Calculated properties

Hf4TaN4 (space group I4/m); DFT (PBEsol); elastic constant C33 525.5 GPa; elastic constant C44 125.3 GPa; Poisson's ratio (Hill average) 0.253; longitudinal speed of sound in a polycrystal 5.746 km/s; transverse speed of sound in a polycrystal 3.303 km/s; elastic Debye temperature 473.1 K
InZnLa6 (space group I4/mmm); DFT (PBEsol); elastic constant C33 42.46 GPa; elastic constant C44 33.81 GPa; Poisson's ratio (Hill average) 0.273; longitudinal speed of sound in a polycrystal 2.948 km/s; transverse speed of sound in a polycrystal 1.648 km/s; elastic Debye temperature 174.3 K
CaRuO3 (calcium ruthenium trioxide) (space group P6322); DFT (PBEsol); elastic constant C33 380.7 GPa; elastic constant C44 55.07 GPa; Poisson's ratio (Hill average) 0.298; longitudinal speed of sound in a polycrystal 6.300 km/s; transverse speed of sound in a polycrystal 3.377 km/s; elastic Debye temperature 476.4 K; vs experiment: CaRuO3 (orthorhombic distorted perovskite, Pnma): Debye temperature = 370 K (ceramic, calorimetric, from T^3 term, 3-10 K, thermal-relaxation calorimetry)
RhBiS2 (space group R-3m); hybrid DFT (HSE06); elastic constant C33 223.9 GPa; elastic constant C44 8.21 GPa; Poisson's ratio (Hill average) 0.381
AlGaZn2Zr2 (space group P-6m2); DFT (PBEsol); elastic constant C33 180.3 GPa; elastic constant C44 104.7 GPa; Poisson's ratio (Hill average) 0.213; longitudinal speed of sound in a polycrystal 5.950 km/s; transverse speed of sound in a polycrystal 3.591 km/s; elastic Debye temperature 461.1 K
Sc4RhCu2Ga (space group R-3m); DFT (PBEsol); elastic constant C33 196.3 GPa; elastic constant C44 43.81 GPa; Poisson's ratio (Hill average) 0.308; longitudinal speed of sound in a polycrystal 5.356 km/s; transverse speed of sound in a polycrystal 2.823 km/s; elastic Debye temperature 366.3 K
In3Pt2La3 (space group P-62m); DFT (PBEsol); elastic constant C33 98.56 GPa; elastic constant C44 42.89 GPa; Poisson's ratio (Hill average) 0.338; longitudinal speed of sound in a polycrystal 3.491 km/s; transverse speed of sound in a polycrystal 1.727 km/s; elastic Debye temperature 196.2 K
Hf6NO (space group P-31c); DFT (PBEsol); elastic constant C33 272.2 GPa; elastic constant C44 93.28 GPa; Poisson's ratio (Hill average) 0.281